When the hydrogenation of hfac* by HCOOH* to hfacH* and HCOO* on Ru(0001) (Hhfac: hexafluoroacetylacetone (enol), hfac: hexafluoroacetylacetonate) is calculated with r2SCAN+rVV10//rev-vdW-DF2 (remark: not checked against measurements), the reaction energy at infinite separation of the adsorbed species is -0.68 eV.
We ran transition-state theory on ωB97M-V//r2SCAN+rVV10 on the reaction [C2H5O]* + HfCp(NMe2)3 → NMe2* + [C2H5O]Hf(C5H5)(NMe2)2 (HfCp(NMe2)3 = (cyclopentadienyl)tris(dimethylamido)hafnium) at a full inhibitor layer of ethanol (bound by EtOH + OH* → C2H5O* + H2O; 5.9 per nm²), less one molecule per cell, on amorphous HfO2 with 6.7 OH/nm² (1.19 nm² surface unit cell, gas-phase pressure of 10 Pa) (remark: not checked against measurements; a higher saddle may lie on the way; from a constrained structure, not a true saddle; one patch of a glass that a learned potential made; the constraint may raise the top; with estimated vibrations) and found that its log10[k(250 °C)/s⁻¹] for the adsorbed precursor state reacting is -17.8.
When a surface Zr atom (bonded to 6 O, and to F of the adsorbate; 1.6 Å below the adsorbate-free surface's top heavy atom) beside reacted CF3COOH (split into C2F3O2 (on Zr) and H (on O)) on surface-hydroxylated m-ZrO2(-111) (4.5 OH_br/nm²) (adsorbed at an areal density of 0.75/nm²) is calculated with HSE06 ΔSCF on r2SCAN+rVV10 geometries (remark: its lab check passed, but had no case like this; its calibration, in a metal, may not carry over; other products may be lower; less sure for a transition metal in a compound), the BE(Zr 3d5/2) relative to E_vac of the surface prior to adsorption (single-line experimental calibration) is 185.87 eV.
When a free pair of neutral carbon and lanthanum atoms (lowest-energy state found, μ > 0 for La(δ+) polarity) is calculated with scalar-relativistic r2SCAN, the μ at 0.45 Å separation is 1.07 D, the μ at 0.5 Å separation is 1.71 D, the μ at 0.6 Å separation is 1.07 D, the μ at 0.7 Å separation is 1.19 D, the μ at 0.8 Å separation is 0.91 D and the μ at 0.9 Å separation is 0.89 D.
We ran r2SCAN on the C_i defect in c-Si (charge 0, C2v symmetry, local vibrational mode: the highest of 2) and found that its kinetic energy distribution (KED) fraction for the C atom in the defect is 0.81, its higher of the kinetic energy distribution (KED) fractions for the 2 silicon atoms 1.81 Å from the defect's carbon is 0.09, its fraction of the mode's kinetic energy on a Si atom 1.81 Å from the defect's C atom (smaller fraction of 2 such atoms) is 0.07, its fractional contribution to the mode kinetic energy from a Si neighbour 1.73 Å away from the C of the defect is 0.03 and its displacement angle θ relative to ⟨110⟩ (defect C) is 18 deg.
We ran ωB97M-V//ωB97X-D3(BJ) on electron-impact dissociative attachment of GaHI2 gas forming GaHI and I⁻ (remark: not checked against measurements) and found that its thermochemical threshold at 0 K is 0.01 eV.
When the gas-phase dissociative ionization e⁻ + ZnMeF → ZnF⁺ + CH3 + 2 e⁻ is calculated with PBE0-D3(BJ)//ωB97X-D3(BJ) (remark: not checked against measurements), the thermochemical threshold at 0 K is 12.66 eV.
When an O atom (bonded to 4 In at 2.12 to 2.27 Å) in amorphous In-Zn-O with In:Zn = 2:1 (defect-free, melt-quenched sample 2) is calculated with r2SCAN with semicore states (remark: such values missed their lab check; a learned potential made the glass), the ¹⁷O QCC (C_Q) is 1.61 MHz.
We ran ωB97M-V//r2SCAN+rVV10 on the reaction N-H* + Si3H8 → N-SiH2(SiH3)* + SiH4 on amorphous Si2N2O with 1.7 NH2, 3.4 OH and 3.4 NH per nm² (1.18 nm² cell) (remark: not checked against measurements; its edge-sharing tetrahedra may be unusually reactive; one patch of a glass that a learned potential made; the slab has a lower form) and found that its reaction energy before product desorption, relative to the separated reactants is -0.91 eV, its reaction energy including product desorption, relative to the separated reactants is -0.60 eV and its E_des of the gaseous product is 0.31 eV.
We ran CCSD(T)//ωB97X-D3(BJ) on the Mo(C2H4)⁺ + CO + 2e⁻ channel in electron ionization of gas-phase Mo(C2H4)(CO) (remark: not checked against measurements; a ground state's spin is unsure) and found that its thermochemical threshold at 0 K is 7.55 eV.
We ran scalar-relativistic r2SCAN on a free pair of neutral manganese and hafnium atoms (putative electronic ground state) and found that its relative energy E_rel of the second-lowest vs. the lowest electronic configuration found at 0.3 Å is 0.54 eV, its relative energy E_rel of the second-lowest vs. the lowest electronic configuration found at 0.35 Å is 0.92 eV, its relative energy E_rel of the second-lowest vs. the lowest electronic configuration found at 0.4 Å is 0.37 eV, its relative energy E_rel of the second-lowest vs. the lowest electronic configuration found at 0.45 Å is 0.37 eV, its relative energy E_rel of the second-lowest vs. the lowest electronic configuration found at 0.5 Å is 0.43 eV and its relative energy E_rel of the second-lowest vs. the lowest electronic configuration found at 0.6 Å is 0.48 eV.
We ran TASK on r2SCAN geometries on heavily bismuth-doped 3C-SiC (F-43m) with 0.926% carbon-site substitution (4.5×10²⁰ cm⁻³) (periodic dopants in the neutral charge state, lattice vectors of the r2SCAN-relaxed undoped host, spin-orbit effects omitted) (remark: not checked against measurements; the mass is rough, as the band is strongly mixed) and found that its zone-folding-corrected Fermi velocity ratio vF(doped)/vF(undoped band) is 1.01.
We ran rev-vdW-DF2//r2SCAN+rVV10 on the etch step (*GeH)(*Si)2SiH + H2O(g) → (*GeH)(*Si)SiH(OH) + *SiH (H2O breaking the Si-Si back bond) on Si0.5Ge0.5(100)-(2×1), with one H on each dimer atom (at the Si that starts bonded to H at 1.49, Si at 2.35, Si at 2.36 and Ge at 2.46 Å, whose 2.36 Å bond breaks, 1.22 nm² cell) (remark: r2SCAN+rVV10 missed its lab check on barriers; one random arrangement of the alloy) and found that its E(TS) − E(adsorbed reactants) is 1.45 eV, its TS energy relative to isolated reactants is 1.23 eV, its Ea (reverse) is 1.36 eV and its overall reaction barrier, taken as the greatest climb from any state to one after it is 1.45 eV.
We ran r2SCAN+rVV10 on a regular In-O bond near the interface of amorphous SiO2 on amorphous InGaZnO4 (model 2) (0.4 Å into the amorphous SiO2 from interface 1, total charge 0, reaction: In-O + HF → In-F + H-O) (remark: one path at one site in one model; the bonds that change differ from those named; not checked against measurements) and found that its forward reaction barrier is 1.20 eV.
When polar orthorhombic (Pca21) HfO2 with B on 6.25% of the cation sites and compensating vacancies on 1.56% of the O sites (fully relaxed, one Hf30B2O63 SQS, lowest unconstrained polarization switching pathway found for 32 f.u.) is calculated with HSE06 on r2SCAN+rVV10 geometries (remark: not checked against measurements), the switching barrier Eb is 68.8 meV per formula unit.
When a vacant O site at the 180° domain wall lying in the (010) plane of the polar o-phase (Pca2₁) of Hf0.5Zr0.5O2 (for a defect in the +2 charge state on the 4-fold oxygen site at (0.25, 0.25, 0.25) of the nonpolar parent cell, one per 53 Å² of wall, cation layers alternating along c, tetragonal distortion inverted, polar layers in registry, Pbca-like wall advancing as O moves through the cation plane) is calculated with PBEsol on r2SCAN+rVV10 geometries (remark: not checked against measurements), the domain-wall propagation barrier in the absence of the defect, at equal wall area is 0.729 eV.